DFT results

clean (111) surface of iridium, surface Ir atom (bonded to 9 Ir, and to O of the adsorbate; 0.1 Å above the adsorbate-free surface's top heavy atom) beside reacted HCHO (split into CHO (on Ir) and H (on Ir)), coverage 0.98 per nm²; RPBE ΔSCF on r²SCAN+rVV10 geometries (remark: other products may be lower); EB(Ir 4f7/2) (EF = 0, calibrated to one experimental line) 60.64 eV; EB(Ir 4f7/2) − EB(substrate Ir 4f7/2) -0.17 eV